## tantalum disilicide [I4/mmm, no. 139]
G0W0@r²SCAN results
G0W0 electron lifetime at 2 eV: 17.1 fs
mean free path for inelastic scattering of 2 eV electrons at the G0W0 level: 14.5 nm
mean free path for inelastic scattering of 5 eV electrons at the G0W0 level: 2.5 nm
G0W0 hole lifetime at 2 eV: 8.9 fs
hole IMFP at 2 eV (G0W0): 5.0 nm

## tricopper silicide [I4/mmm, no. 139], start: r²SCAN
G0W0@r²SCAN results
G0W0 electron lifetime at 2 eV: 13.2 fs
mean free path for inelastic scattering of 2 eV electrons at the G0W0 level: 14.1 nm
G0W0 hole lifetime at 2 eV: 18.6 fs
hole IMFP at 2 eV (G0W0): 9.3 nm
mean free path for inelastic scattering of 5 eV electrons at the G0W0 level: 3.6 nm

## ZnCd3Au4 [P4/mmm, no. 123], start: r²SCAN
G0W0@r²SCAN results
G0W0 electron lifetime at 2 eV: 19.6 fs
mean free path for inelastic scattering of 2 eV electrons at the G0W0 level: 27.9 nm
G0W0 hole lifetime at 2 eV: 16.5 fs
hole IMFP at 2 eV (G0W0): 19.5 nm
mean free path for inelastic scattering of 5 eV electrons at the G0W0 level: 5.0 nm

## HgCu [Pm-3m, no. 221]
G0W0@r²SCAN results
G0W0 electron lifetime at 2 eV: 19.6 fs
mean free path for inelastic scattering of 2 eV electrons at the G0W0 level: 28.1 nm
mean free path for inelastic scattering of 5 eV electrons at the G0W0 level: 5.7 nm
G0W0 hole lifetime at 2 eV: 23.7 fs
hole IMFP at 2 eV (G0W0): 13.9 nm

## CuTe3 [Im-3m]
G0W0@r²SCAN results
G0W0 electron lifetime at 2 eV: 8.5 fs
mean free path for inelastic scattering of 2 eV electrons at the G0W0 level: 10.5 nm
mean free path for inelastic scattering of 5 eV electrons at the G0W0 level: 3.8 nm
G0W0 hole lifetime at 2 eV: 3.3 fs
hole IMFP at 2 eV (G0W0): 0.6 nm

## WTiN2 [P4/mmm, no. 123]
G0W0@r²SCAN results
G0W0 electron lifetime at 2 eV: 3.0 fs
mean free path for inelastic scattering of 2 eV electrons at the G0W0 level: 0.9 nm
mean free path for inelastic scattering of 5 eV electrons at the G0W0 level: 0.6 nm
G0W0 hole lifetime at 2 eV: 4.0 fs
hole IMFP at 2 eV (G0W0): 3.7 nm

## Ga2ZnHf [P4/mmm, no. 123], start: r²SCAN
G0W0@r²SCAN results
G0W0 electron lifetime at 2 eV: 15.2 fs
mean free path for inelastic scattering of 2 eV electrons at the G0W0 level: 10.0 nm
G0W0 hole lifetime at 2 eV: 17.7 fs
hole IMFP at 2 eV (G0W0): 12.2 nm
mean free path for inelastic scattering of 5 eV electrons at the G0W0 level: 1.8 nm

## Cu3Se4 [P-3m1, no. 164], start: r²SCAN
G0W0@r²SCAN results
G0W0 electron lifetime at 2 eV: 2.2 fs
mean free path for inelastic scattering of 2 eV electrons at the G0W0 level: 1.1 nm
G0W0 hole lifetime at 2 eV: 3.7 fs
hole IMFP at 2 eV (G0W0): 0.9 nm
mean free path for inelastic scattering of 5 eV electrons at the G0W0 level: 1.9 nm

## ScB3 [P6/mmm, no. 191]
G0W0@r²SCAN results
G0W0 electron lifetime at 2 eV: 5.0 fs
mean free path for inelastic scattering of 2 eV electrons at the G0W0 level: 2.5 nm
mean free path for inelastic scattering of 5 eV electrons at the G0W0 level: 0.4 nm
G0W0 hole lifetime at 2 eV: 2.7 fs
hole IMFP at 2 eV (G0W0): 1.4 nm

## Cu2In3Sn [Pn-3m]
G0W0@r²SCAN results
G0W0 electron lifetime at 2 eV: 15.8 fs
mean free path for inelastic scattering of 2 eV electrons at the G0W0 level: 17.7 nm
mean free path for inelastic scattering of 5 eV electrons at the G0W0 level: 3.8 nm
G0W0 hole lifetime at 2 eV: 12.3 fs
hole IMFP at 2 eV (G0W0): 10.5 nm

## BiSb2As [P4mm]
G0W0@r²SCAN results
G0W0 electron lifetime at 2 eV: 15.8 fs
mean free path for inelastic scattering of 2 eV electrons at the G0W0 level: 19.0 nm
mean free path for inelastic scattering of 5 eV electrons at the G0W0 level: 2.1 nm
G0W0 hole lifetime at 2 eV: 13.9 fs
hole IMFP at 2 eV (G0W0): 12.4 nm

## Y3Te2Se2 [Cmmm, no. 65], start: r²SCAN
G0W0@r²SCAN results
G0W0 electron lifetime at 2 eV: 3.1 fs
mean free path for inelastic scattering of 2 eV electrons at the G0W0 level: 1.2 nm
G0W0 hole lifetime at 2 eV: 20.1 fs
hole IMFP at 2 eV (G0W0): 6.2 nm
mean free path for inelastic scattering of 5 eV electrons at the G0W0 level: 0.7 nm

## Sc3Se2S2 [C2/m, no. 12], start: r²SCAN
G0W0@r²SCAN results
G0W0 electron lifetime at 2 eV: 1.6 fs
mean free path for inelastic scattering of 2 eV electrons at the G0W0 level: 0.2 nm
G0W0 hole lifetime at 2 eV: 26.4 fs
hole IMFP at 2 eV (G0W0): 8.3 nm
mean free path for inelastic scattering of 5 eV electrons at the G0W0 level: 0.9 nm

## InTe3 [Cmcm]
G0W0@r²SCAN results
G0W0 electron lifetime at 2 eV: 6.4 fs
mean free path for inelastic scattering of 2 eV electrons at the G0W0 level: 6.0 nm
mean free path for inelastic scattering of 5 eV electrons at the G0W0 level: 2.2 nm
G0W0 hole lifetime at 2 eV: 7.3 fs
hole IMFP at 2 eV (G0W0): 5.2 nm

## CuTa5Ge2 [I4/mcm, no. 140], start: r²SCAN
G0W0@r²SCAN results
G0W0 electron lifetime at 2 eV: 10.7 fs
mean free path for inelastic scattering of 2 eV electrons at the G0W0 level: 4.1 nm
G0W0 hole lifetime at 2 eV: 5.1 fs
hole IMFP at 2 eV (G0W0): 1.0 nm
mean free path for inelastic scattering of 5 eV electrons at the G0W0 level: 0.6 nm

## AgTe2 [P-3m1]
G0W0@r²SCAN results
G0W0 electron lifetime at 2 eV: 3.0 fs
mean free path for inelastic scattering of 2 eV electrons at the G0W0 level: 1.7 nm
mean free path for inelastic scattering of 5 eV electrons at the G0W0 level: 2.4 nm
G0W0 hole lifetime at 2 eV: 4.6 fs
hole IMFP at 2 eV (G0W0): 4.0 nm